DFT results

According to DFT-r2SCAN, Nb<sub>3</sub>In (110) [P4/mmm, tetragonal] (4.8 Å thin film) has a density of states within about 0.2 eV of the Fermi level of 1.228 states/eV per atom.

According to DFT-PBEsol, Pt substituting for Au (10-fold site) in Au<sub>2</sub>CuSn [R3m, rhombohedral] (on 1 of 16 sublattice sites) has a substitution energy of -0.4 eV.

According to TM, Ce substituting for Ti in cubic Laves phase TiCo<sub>2</sub> (on 1 of 8 sublattice sites) has a density of states within about 0.4 eV of the Fermi level of 1.412 states/eV per atom.

At the TM level, Pb substituting for Na in NaTlO<sub>2</sub> [P6<sub>3</sub>/mmc, hexagonal] (on 1 of 8 sublattice sites) (remark: doubtful: it includes the strain energy of another functional's geometry) shows a substitution energy of 1.4 eV.

According to DFT-PBEsol, the (100) surface of K2MnI5 [I4mm] (8.3 Å film) has an ionization energy of 5.6 eV.

According to BLYP, lacunar spinel V<sub>4</sub>GeSe<sub>8</sub> (remark: doubtful: it includes the strain energy of another functional's geometry) has a formation energy of -0.6 eV per atom.

According to MS-B86bl, CdGaAsS (11-20) [R3m, rhombohedral] (8.1 Å thin film) (remark: doubtful: it includes the strain energy of another functional's geometry) has a surface energy of 0.4 J/m².

According to DFT-PBEsol, As substituting for Si (site 1 of 3) in Ti4Si3Ge [P2/m] (8.33% As) (remark: doubtful: it relaxed to a cell whose proportions differ from the given one's by over 8%) has a density of states within about 0.4 eV of the Fermi level of 0.589 states/eV per atom.

At the DFT-r2SCAN level, Cl substituting for N in copper(I) tetracyanoborate (CuBC<sub>4</sub>N<sub>4</sub>) [P-43m, cubic] (on 1 of 16 sublattice sites) shows a net spin moment of the cell of 2 μB and a largest spin moment on one atom of 0.875 μB.

At the DFT-PBEsol level, a (010) slab of Mg<sub>2</sub>NiGa<sub>3</sub> (thickness t ≈ 8 Å (ordered-cell indices), Li substitution at the outermost Mg sites) shows a work function of 3.5 eV.

According to DFT-HSE06, neutral interstitial O in bismuth selenide (Bi<sub>2</sub>Se<sub>3</sub>) [R-3c, rhombohedral] (supercell size: 30 atoms, chemical potential limit: Se-rich) (remark: doubtful: it includes the strain energy of another functional's geometry) has a formation energy of -0.2 eV.

According to HSE06+D3(BJ), Hf<sub>3</sub>S<sub>2</sub>SeTe<sub>3</sub> [Cm, monoclinic] (remark: doubtful: it includes the strain energy of another functional's geometry) has a formation energy of -1.3 eV per atom.

At the DFT-HSE06 level, C substituting for N (next to 3 Mo and 3 V) in TiVMo2N4 [P-6m2] (1 in 16) shows a density of states within about 0.4 eV of the Fermi level of 0.295 states/eV per atom.

At the DFT-PBEsol level, BaEuTi2O5 [I4mm] shows a formation energy of -3.0 eV per atom.

At the DFT (LDA) level, a (10-10) slab of YAgSn (~8 Å thick) shows a calculated band gap of 0.0 eV.

At the DFT-PBEsol level, Li<sub>2</sub>Cu<sub>2</sub>TeO<sub>6</sub> [C2/m, monoclinic] shows a largest spin moment on one atom of 0.551 μB.

At the rVV10 level, an ultrathin sheet of InSb<sub>3</sub>S<sub>6</sub> [Cmc2<sub>1</sub>, orthorhombic] (1L) (remark: doubtful: two programs disagree under rVV10) shows a hole mass (harmonic mean over directions) of 1.511 m_e.

At the HSE12s level, the (010) surface of Cs2TeO2F4 [C2/m] (12.5 Å film) shows an ionization energy of 7.6 eV.

According to DFT-HSE06, TlMnSbI<sub>6</sub> (11-20) [P312, trigonal] (3.8 Å thin film) has a largest spin moment on one atom of 4.625 μB.

At the SevenNet-0 (machine-learned potential) level, ordered SrGaTa<sub>0.5</sub>Nb<sub>0.5</sub>O<sub>5</sub> [P-1, triclinic] shows a volume of 14 Å³ per atom.

According to r2SCAN+SOC, a neutral Sc vacancy defect in ScAgGa [P-6m2, hexagonal] (36-atom cell, chemical potentials of the pure elements) has a formation energy of 2.5 eV.

At the optPBE-vdW level, a (010) slab of Zr<sub>2</sub>ZnAl (thickness t ≈ 8 Å (ordered-cell indices), Sn substitution at the outermost Al sites) shows a calculated band gap of 0.0 eV.

According to DFT-HSE06, Ti<sub>2</sub>Se<sub>3</sub> [P2<sub>1</sub>/m, monoclinic] has a density of states within about 0.2 eV of the Fermi level of 0.075 states/eV per atom.

At the r2SCAN+D3(BJ) level, a (001)-oriented surface of calcium hexafluorotitanate (CaTiF<sub>6</sub>) [Fm-3m, cubic] (16.5 Å thin film) shows a surface energy of 0.4 J/m².